DFT-r2SCAN gives triclinic Cs$_3$Pb$_3$Bi (space group P-1, no. 2) a decomposition energy (negative if stable) of 2 meV per atom.

r2SCAN+rVV10 gives triclinic Os$_2$OCl$_8$ (space group P-1, no. 2) a decomposition energy (negative if stable) of 12 meV per atom.

DFT-r2SCAN gives tetragonal Zr$_5$Os$_4$Cu (space group P4/nmm, no. 129) a decomposition energy (negative if stable) of 12 meV per atom, a cohesive energy per atom of 7.00 eV/atom and a D(E$_F$) of 0.54 per eV per atom.

DFT-r2SCAN predicts that monoclinic Cu$_5$Mn$_4$F$_{18}$ (space group C2, no. 5) has a decomposition energy (negative if stable) of 18 meV per atom.

r2SCAN+U predicts that tetragonal MnCrTiO$_4$ (space group P4$_1$, no. 76) has a decomposition energy (negative if stable) of 9 meV per atom.

r2SCAN+rVV10 predicts that YHBr (space group R-3m) has a decomposition energy (negative if stable) of -53 meV per atom and a D(E$_F$) of 0.15 per eV per atom.

r2SCAN+U predicts that MnVO4 (space group I41md) has a decomposition energy (negative if stable) of 33 meV per atom.

DFT-r2SCAN predicts that orthorhombic LaCu$_2$BS$_4$ (space group Ama2, no. 40) has a decomposition energy (negative if stable) of 19 meV per atom.

r2SCAN+rVV10 predicts that trigonal LiCdI$_3$ (space group P-3m1, no. 164) has a decomposition energy (negative if stable) of 60 meV per atom.

DFT-r2SCAN gives orthorhombic Al$_3$BC (space group Pnma, no. 62) a decomposition energy (negative if stable) of -76 meV per atom.

r2SCAN+U predicts that monoclinic CoScF$_6$ (space group P2$_1$/c, no. 14) has a decomposition energy (negative if stable) of 13 meV per atom.

DFT-r2SCAN predicts that tetragonal BaLuRu$_4$Ge$_4$ (space group P4/mmm, no. 123) has a decomposition energy (negative if stable) of 13 meV per atom and a D(E$_F$) of 0.42 per eV per atom.

DFT-r2SCAN predicts that monoclinic TlGd$_3$O$_6$ (space group C2/m, no. 12) has a decomposition energy (negative if stable) of 7 meV per atom.

DFT-r2SCAN gives cubic CsTaF$_6$ (cesium hexafluorotantalate) (space group Fm-3m, no. 225) a decomposition energy (negative if stable) of 34 meV per atom.

r2SCAN+rVV10 gives triclinic SbAs$_7$ (space group P1, no. 1) a decomposition energy (negative if stable) of 47 meV per atom.

r2SCAN+rVV10 gives trigonal V$_2$TcO$_6$Cl$_2$ (space group P-3m1, no. 164) a decomposition energy (negative if stable) of 4 meV per atom.

DFT-r2SCAN predicts that O6ReSr2Ti (space group I4/m) has a decomposition energy (negative if stable) of 16 meV per atom.

DFT-r2SCAN predicts that cubic CaMn$_3$C$_4$ (space group P-43m, no. 215) has a decomposition energy (negative if stable) of 634 meV per atom and a D(E$_F$) of 0.14 per eV per atom.

r2SCAN+rVV10 predicts that trigonal Na$_2$ZnAc$_2$S$_5$ (space group P3m1, no. 156) has a decomposition energy (negative if stable) of 94 meV per atom.

DFT-r2SCAN predicts that DyLuS3 (space group R3) has a decomposition energy (negative if stable) of 22 meV per atom.

DFT-r2SCAN predicts that UPt2GaSi (space group P4/nmm) has a decomposition energy (negative if stable) of -10 meV per atom and a D(E$_F$) of 0.85 per eV per atom.

DFT-r2SCAN predicts that NiAs-type MgPo (space group P63/mmc) has a decomposition energy (negative if stable) of 52 meV per atom.

DFT-r2SCAN predicts that NaCaPt2Cd (space group Pmmn) has a decomposition energy (negative if stable) of 24 meV per atom.

DFT-r2SCAN predicts that Li3VO4 (space group P63mc) has a decomposition energy (negative if stable) of -149 meV per atom.

DFT-r2SCAN predicts that tetragonal YbLuGa$_4$Al$_2$ (space group P4/mmm, no. 123) has a decomposition energy (negative if stable) of 36 meV per atom, a cohesive energy per atom of 3.59 eV/atom and a D(E$_F$) of 0.31 per eV per atom.

r2SCAN+U gives monoclinic Cs$_2$CoO$_3$ (space group C2/m, no. 12) a decomposition energy (negative if stable) of 21 meV per atom.

DFT-r2SCAN predicts that orthorhombic Gd$_4$Mg$_2$Ni$_2$Ag (space group Cmmm, no. 65) has a decomposition energy (negative if stable) of 24 meV per atom and a D(E$_F$) of 0.87 per eV per atom.

r2SCAN+U gives tetragonal NaV$_2$F$_6$ (space group P4$_2$nm, no. 102) a decomposition energy (negative if stable) of -4 meV per atom.

DFT-PBE predicts that Sr2Pd3O8 (space group C2/m) has a decomposition energy (negative if stable) of -69 meV per atom.

r2SCAN+rVV10 predicts that orthorhombic Li$_9$Pd$_2$O$_4$F$_5$ (space group Immm, no. 71) has a decomposition energy (negative if stable) of 16 meV per atom.

DFT-PBE gives Rb2Ni3S4 (space group P63/mmc) a decomposition energy (negative if stable) of -119 meV per atom.

r2SCAN+rVV10 predicts that cubic TlBa$_2$TaO$_6$ (space group Fm-3m, no. 225) has a decomposition energy (negative if stable) of -40 meV per atom.